Computed values

Formula & Symmetry & System & Method & Result \\
\hline
AuIn5S4Se4 & P-42m & - & r2SCAN meta-GGA & crystallographic density Dx 5.285 g/cm3; mean nearest-neighbour distance 2.538 Å; cell parameter a 5.749 Å; c lattice constant 11.55 Å; average Au-site bond length (4 nearest neighbors) 2.615 Å \\
Pd3Ag & Pm-3m & -2.25% biaxial strain in the (001) plane & r2SCAN meta-GGA & crystallographic density Dx 11.66 g/cm3; mean nearest-neighbour distance 2.731 Å; shortest center-to-vertex distance in the Ag coordination polyhedron 2.731 Å; longest center-to-vertex distance in the Ag coordination polyhedron 2.808 Å; strain along the (001) plane normal 3.151 % \\
Ta3NbV2C6 & P3m1 & - & r2SCAN meta-GGA & crystallographic density Dx 10.72 g/cm3; mean nearest-neighbour distance 2.170 Å; cell parameter a 3.101 Å; c lattice constant 15.05 Å; average V-site bond length (6 nearest neighbors) 2.138 Å \\
monoclinic Ta3NbC2Se4 & Cm, #8 & - & r2SCAN+D3(BJ) & crystallographic density Dx 9.365 g/cm3; mean nearest-neighbour distance 2.379 Å; cell parameter a 18.21 Å; cell length b 3.318 Å; c lattice constant 5.757 Å; lattice angle β of the conventional cell 95.96 ° \\
cubic Pt6AuSb & Fm-3m, #225 & - & r2SCAN meta-GGA & crystallographic density Dx 19.12 g/cm3; mean nearest-neighbour distance 2.838 Å; cell parameter a 8.028 Å; average Au-site bond length (12 nearest neighbors) 2.838 Å \\
tetragonal PtRh & P4/mmm, #123 & - & r2SCAN meta-GGA & crystallographic density Dx 17.07 g/cm3; mean nearest-neighbour distance 2.736 Å; cell parameter a 2.739 Å; c lattice constant 3.865 Å; average Rh-site bond length (12 nearest neighbors) 2.737 Å \\
orthorhombic NiPdCu8In2 & Immm, #71 & - & r2SCAN meta-GGA & crystallographic density Dx 9.409 g/cm3; mean nearest-neighbour distance 2.467 Å; cell parameter a 4.175 Å; cell length b 7.244 Å; c lattice constant 10.54 Å; average distance d_avg from Pd to the 14 nearest atoms 2.713 Å \\
MoP2 & Fd-3m & - & r2SCAN meta-GGA & crystallographic density Dx 1.889 g/cm3; mean nearest-neighbour distance 2.242 Å; cell parameter a 10.36 Å; average P-site bond length (2 nearest neighbors) 2.242 Å \\
orthorhombic Ta3Cr & Immm, #71 & - & r2SCAN meta-GGA & crystallographic density Dx 15.03 g/cm3; mean nearest-neighbour distance 2.673 Å; cell parameter a 3.170 Å; cell length b 4.590 Å; c lattice constant 9.032 Å; average Ta-site bond length (14 nearest neighbors) 2.964 Å \\
monoclinic LiLu2RuO6 & P21/c, #14 & - & HSE06 hybrid DFT & crystallographic density Dx 8.399 g/cm3; mean nearest-neighbour distance 1.999 Å; cell parameter a 5.194 Å; cell length b 5.571 Å; c lattice constant 9.075 Å; lattice angle β of the conventional cell 123.5 ° \\
YAu2Mg2 & I4/mmm & - & r2SCAN meta-GGA & crystallographic density Dx 8.277 g/cm3; mean nearest-neighbour distance 2.829 Å; cell parameter a 4.090 Å; c lattice constant 12.75 Å; average Mg-site bond length (8 nearest neighbors) 2.814 Å \\
tetragonal Nb4CuGa & I422, #97 & - & r2SCAN meta-GGA & crystallographic density Dx 8.444 g/cm3; mean nearest-neighbour distance 2.640 Å; cell parameter a 6.241 Å; c lattice constant 5.099 Å; average Nb-site bond length (15 nearest neighbors) 3.048 Å \\
tetragonal Ti4NiAu & P4/mmm, #123 & - & r2SCAN meta-GGA & crystallographic density Dx 7.875 g/cm3; mean nearest-neighbour distance 2.711 Å; cell parameter a 2.995 Å; c lattice constant 10.51 Å; average Au-site bond length (12 nearest neighbors) 2.898 Å \\
tetragonal TaPd & P4/mmm, #123 & - & r2SCAN meta-GGA & crystallographic density Dx 14.87 g/cm3; mean nearest-neighbour distance 2.798 Å; cell parameter a 2.798 Å; c lattice constant 4.100 Å; average Pd-site bond length (12 nearest neighbors) 2.832 Å \\
hexagonal AgTlTe & P-6m2, #187 & - & r2SCAN meta-GGA & crystallographic density Dx 7.859 g/cm3; mean nearest-neighbour distance 3.042 Å; cell parameter a 4.761 Å; c lattice constant 4.735 Å; minimum nearest-neighbour distance for Ag 2.749 Å \\
tetragonal Ga5N2As3 & I-4m2, #119 & - & r2SCAN meta-GGA & crystallographic density Dx 5.728 g/cm3; mean nearest-neighbour distance 2.224 Å; cell parameter a 3.713 Å; c lattice constant 25.30 Å; average N-site bond length (4 nearest neighbors) 2.070 Å \\